MnGa(BO$_3$)$_2$ in P$\bar{1}$ by r2SCAN+U => magnetic moment 0.00 μB per atom
gadolinium tungsten oxide Gd$_2$W$_4$O$_{15}$ in P$\bar{1}$ by r2SCAN+U+rVV10 (remark: the magnetic order is undecided) => magnetic moment 0.67 μB per atom
Ge(SeO4)2 in C2/c by r2SCAN+rVV10 => magnetic moment 0.00 μB per atom
zirconium nitride Zr$_2$N in P$\bar{3}$1m by r2SCAN meta-GGA => magnetic moment 0.00 μB per atom